Calculated properties

formula  symmetry  method  result
BiIn31O48  R3  r²SCANh  calculated energy gap including spin-orbit interaction 1.61 eV; density ρ 7.40 g/cm3; decomposition energy ΔEd (compound minus competing phases) 29 meV per atom
Sc3TaO7  Amm2  DFT (r2SCAN)  magnetic moment 0.00 μB/atom